We ran r2SCAN on Ti₅NbZn₆ (space group Immm, no. 71) (remark: doubtful) and found that its magnetic moment is 0.31 μB per atom.

Measurements on GeBiSbTe4 (trigonal, R-3m) find a band gap of 0.2 eV. When GeBiSbTe₄ (space group P2₁/m, no. 11) is calculated with r2SCANh, the calculated band gap is 0.88 eV.